DFT results

| crystal | space group | method | V/N [Å³ per atom] |
|---|---|---|---|
| monoclinic Nb4Co3Ir5 | P2/m, monoclinic | PET-OMat-S (machine-learned potential) | 14.9 |
| hexagonal Zr6Si2P | P-62m, hexagonal | r2SCAN meta-GGA | 19.4 |